Computed values

Ru(0001) with adsorbed CHCCC was studied in rev-vdW-DF2, where its nearest-neighbour C_ads–Ru_surf distance equals 1.95 Å, its longest intra-adsorbate C-C bond length equals 1.37 Å and its adsorbate C–H bond length equals 1.09 Å.